Formula	System	Method	Remark	Result
(43-73) twin boundary of HCP Ru	-	r2SCAN + Landauer transport	this method missed its lab check; a lower structure may exist	specific resistance 0.648 fΩ m²; mean electron reflection probability 50.1 %; Landauer conductance per area 0.7723 ×10¹⁵ S/m²
3.3 O atoms per nm² between two CsCl-type RuSi(110) crystals	listed in order from bottom to top, close-packed rows aligned in plane	DFT-r2SCAN	an idealized interface; a lower structure may exist	mean Bader charge of the interlayer's O atoms -1.60 e; shortest O-Si distance 1.72 Å; shortest O-Ru distance 2.30 Å
amorphous Si3N4 with 4.3 NH2 and 4.3 NH per nm², carrying the product of Ru(tmm)(CO)3 → Ru(tmm)(CO)2* + CO	reaction Ru(tmm)(CO)2* + H2 → Ru(tmm)(CO)(H2)* + CO, A = 1.16 nm², P = 10 Pa	transition-state theory on r2SCAN+rVV10	not checked against measurements; a lower path may exist; its edge-sharing tetrahedra may be unusually reactive; one patch of a glass that a learned potential made; the slab has a lower form; with estimated vibrations	log10 of the net rate per site in s⁻¹, ignoring competing reactions (150 °C) -17.9; log10 of the net rate per site in s⁻¹, ignoring competing reactions (250 °C) -13.7; log10 of the net rate per site in s⁻¹, ignoring competing reactions (350 °C) -10.9; log10 of the net rate per site in s⁻¹, ignoring competing reactions (450 °C) -8.8
the aqueous cleavage of the Si-Si bond of SiH(SiH3)2-SiH3 (a cluster model of silicon) by OH⁻ with N(CH3)4⁺	3 further explicit waters, etchant at 1 mol/L, its parts already together, associative path	ωB97M-V/SMD//B3LYP-D4	this method missed its lab check; in ωB97M-V/SMD it lies below a neighboring minimum, so is no barrier from that side	Gibbs energy of the third transition state relative to the separated reactants (H transfer, 25 °C) 37.1 kJ/mol